First-principles data

formula; case; theory; remark; result
ScF3(100) at its fivefold site; "ligand transfer F* + AlCl(CH3)2 → CH3* + AlFCl(CH3), which hands CH3 to a top Sc atom (originally bonded to 5 F; already with 2 CH3 in place of as many F), 1.62 nm² cell"; ωB97M-V//r²SCAN+rVV10; "not checked against measurements; other bonds change too"; reaction energy from the separated reactants to the adsorbed products, before desorption 0.22 eV
Si(110), with one F on each top Si atom; "etch step (*Si)(*SiF)SiF2 + Br(g) → (*Si)SiBrF2 + *SiF• (Br• breaking the Si-Si chain bond; once the site has reacted with 1 F2), 1.25 nm² cell"; HSE06-D3(BJ)//r²SCAN+rVV10; "not checked against measurements; without the halogen atom's spin-orbit coupling"; reaction energy from the separated reactants to the product -1.14 eV
reaction Ta(NH3)Cp(CO)* → Ta(NH3)(Cp)* + CO* on N-terminated ε-TaN(10-11); -; rev-vdW-DF2; this method puts whole depositions too far uphill; ΔEr (each adsorbed species calculated separately) 0.73 eV
reaction Cu(dmap)2* → Cu(dmap)* + dmap* on Al/Cu-terminated η2-CuAl(001) (axes b < c < a); dmap: 1-dimethylamino-2-propoxide; RPBE//rev-vdW-DF2; this method puts whole depositions too far uphill; ΔEr (each adsorbed species calculated separately) -1.02 eV
surface reaction SiH₂Cl₂_ad → SiHCl₂_ad + H_ad on Si-terminated WSi₂(112) (tetragonal phase) in the presence of 14.5 coadsorbed O per nm²; 1.24 nm² cell; optB88-vdW//rev-vdW-DF2; "not checked against measurements; the surface itself rearranges; it may split as it lands; the layer rearranges into a higher form than its reference, and a lower one may exist; an adsorbed state may be short-lived; the layer rearranges into a lower form than its reference; the layer has a lower arrangement that the search missed; may include a further rebuilding of the surface"; ΔEr (each adsorbed species calculated separately) 0.69 eV
splitting of surface-bound Si₂H₆ into 2 surface-bound SiH₃ fragments on ruthenium(101̄5) with a pre-existing oxygen coverage of 8.9 atoms per nm²; 1.35 nm² cell; rev-vdW-DF2; "not checked against measurements; it may split as it lands; the layer rearranges into a higher form than its reference, and a lower one may exist; the search may have missed a lower arrangement of the layer"; ΔEr (each adsorbed species calculated separately) -2.69 eV
reaction Ni(iPr-amd)2* → Ni(CH3CH(CH3)NC(CH3)NC(CH3)CH3)(iPr-amd)* + H* on Al-terminated Ni2Al3(10-11); iPr-amd: N,N'-diisopropylacetamidinate; r²SCAN+rVV10//rev-vdW-DF2; this method puts whole depositions too far uphill; ΔEr (each adsorbed species calculated separately) -0.11 eV
the reaction CH3CH(CH2)N* → CH3CH(CH)N* + H* on Co/Si-terminated CoSi2(110); -; RPBE//rev-vdW-DF2; not checked against measurements; ΔEr (each adsorbed species calculated separately) 0.14 eV
H/AlN(0001), with the reaction site excluded from the H coverage; reaction Cl* + H* → HCl(g) (recombinative desorption) at two neighbouring top atoms (Al-Cl and Al-H), H on three top atoms in four, 1.00 nm² cell; ωB97M-V//r²SCAN+rVV10; not checked against measurements; reaction energy with products at infinite separation 4.60 eV
cleavage of HCHO* into HCO* and H* on the (111) face of iridium predosed with 2.5 Me-amd per square nanometre; 1.61 nm² cell, Me-amd: N,N'-dimethylacetamidinate; optB88-vdW//rev-vdW-DF2; not checked against measurements; ΔEr (each adsorbed species calculated separately) -0.54 eV
Ge(110), with one H on each top Ge atom; "etch step (*Ge)GeH3 + H(g) → *Ge• + GeH4(g) (H• breaking the last Ge-Ge back bond; once the site has reacted with 2 H2), 1.36 nm² cell"; RPBE//r²SCAN+rVV10; not checked against measurements; "ΔE (separated reactants → separated products) -2.72 eV; reaction energy from the separated reactants to the adsorbed products, before desorption -2.50 eV; energy change on desorption of the gaseous product -0.23 eV"
cyclopentadiene dehydrogenation (CpH* → (Cp)* + H*) on Rh(100); -; optB88-vdW//rev-vdW-DF2; not checked against measurements; ΔEr (each adsorbed species calculated separately) -0.69 eV
α-cristobalite SiO2(101) with 4.9 single silanols per nm²; "reaction O-W(NtBu)2(NMe2)* → O-WH(NtBu)2* + MeN=CH2 (β-hydride elimination; following O-H* + W(NtBu)2(NMe2)2 → O-W(NtBu)2(NMe2)* + HNMe2; the grafted W is bonded to one O of the surface), 1.63 nm² cell"; r²SCAN+rVV10; not checked against measurements; "reaction energy ΔE with the products at infinite separation 2.23 eV; reaction energy excluding product desorption 1.67 eV; energy required to desorb the gaseous product 0.55 eV"
OH- and H-covered (101̄0) face of GaN (one OH on each topmost gallium, one H on each topmost nitrogen); "etch step *Ga + *NH2 + HBr(g) → *Ga-Br + NH3(g) (HBr turning NH2 into NH3; once the site has reacted with 1 HBr), 0.99 nm² cell"; RPBE//r²SCAN+rVV10; "not checked against measurements; other bonds change too"; "ΔE_rxn with reactants and products at infinite separation 0.00 eV; ΔE on going from isolated reactants to isolated products at the preferred site among those tested 0.21 eV"
CH₂CC(ads) → CHCC(ads) + H(ads) on Al-terminated NiAl(100); -; rev-vdW-DF2; not checked against measurements; ΔEr (each adsorbed species calculated separately) -0.06 eV
elementary step *Al(C₂H₅)(acac) → *Al(C₂H₅) + *acac on the Al/Ru termination of RuAl(110); acac: acetylacetonate; rev-vdW-DF2; this method puts whole depositions too far uphill; ΔEr (each adsorbed species calculated separately) 0.57 eV
the reaction Ti(CH3CH(CH3)O)4* → Ti(CH3CH(CH3)O)3* + CH3CH(CH3)O* on Si-terminated C54-TiSi2(111); -; rev-vdW-DF2; this method puts whole depositions too far uphill; ΔEr (each adsorbed species calculated separately) -0.07 eV
amorphous Nb₂O₅ network; reaction Nb-O + HF → Nb-F + H-O of one molecule with one Nb-O bond, at one 1.83 Å bond picked as typical, with the attacked Nb bonded to 5 O, and the leaving O to 2 Nb at an angle of 136° to the bond; rev-vdW-DF2 on r²SCAN+rVV10 geometries; "the same calculation in r2SCAN+rVV10 missed its lab check on reaction energies; a learned potential made the glass; other bonds change too; the search is unsure in glasses with a metal; the attacked bond doesn't fully break"; ΔrE relative to the infinitely separated molecule and glass, negative if exoergic -0.36 eV
reaction HfH(cyclo[CCHCHCHCH])(NH)* → HfH(NH)* + cyclo[CCHCHCHCH]* on Hf/N-terminated HfN(100); -; optB88-vdW//rev-vdW-DF2; this method puts whole depositions too far uphill; ΔEr (each adsorbed species calculated separately) 1.47 eV
CH₃CHCH(ads) → CH₂CHCH(ads) + H(ads) on Si-terminated Mo₅Si₃(110); -; optB88-vdW//rev-vdW-DF2; not checked against measurements; ΔEr (each adsorbed species calculated separately) -0.01 eV
clean GaAs(110) surface; "reaction PH3(g) → PH2* + H* (dissociative adsorption; PH2 goes to the In atom and H to the As atom) at two bonded surface atoms (bare In and bare As), 1.35 nm² cell"; HSE06-D3(BJ)//r²SCAN+rVV10; not checked against measurements; reaction energy relative to the separated reactants -0.60 eV
AlH₃Cl* dissociating to AlH₃* + Cl* on Al/Cu-terminated θ-CuAl₂(101); -; r²SCAN+rVV10//rev-vdW-DF2; this method puts whole depositions too far uphill; ΔEr (each adsorbed species calculated separately) -0.21 eV
surface reaction Mo(acetylacetonate)* + O* → Mo* + CH₃C(O)₂CHC(CH₃)O* on Mo(111); acac: acetylacetonate; rev-vdW-DF2; this method puts whole depositions too far uphill; ΔEr (each adsorbed species calculated separately) 0.67 eV
amorphous Ta₃N₅ network; reaction Ta-N + HCl → Ta-Cl + H-N of one molecule with one Ta-N bond, at one 1.89 Å bond picked for a low transition state, with the attacked Ta bonded to 5 N, and the leaving N to 3 Ta at angles of 93° and 172° to the bond; rev-vdW-DF2 on r²SCAN+rVV10 geometries; "the same calculation in r2SCAN+rVV10 missed its lab check on reaction energies; a learned potential made the glass; other bonds change too; the search is unsure in glasses with a metal; the molecule splits at another bond first; the attacked bond doesn't fully break"; ΔrE relative to the infinitely separated molecule and glass, negative if exoergic 0.11 eV